{"formula": "monoclinic HfO2", "case": "Te_O defect, oxygen site having 4 hafnium neighbours, mean distance 2.20 Å, excess of spin-up over spin-down worth 0 μB at charge +4 and 1 μB at charge +3", "xc": "HISS", "remark": "it has rearranged away from the named sites; one charge is never the lowest (negative U); an unsure charge correction; this method missed its lab check", "(4+/3+) level relative to the valence band maximum [eV]": 3.52, "(4+/3+) level's depth below the conduction band minimum [eV]": 3.06}
{"formula": "zinc blende SiC", "case": "Co_i defect", "xc": "r2SCAN with HSE06 band edges", "remark": "a lower state may be missing; less sure for a partly filled d or f shell; a charge may not be stable", "(2+/+) level relative to the valence band maximum [eV]": 0.36, "(2+/+) level's depth below the conduction band minimum [eV]": 1.87}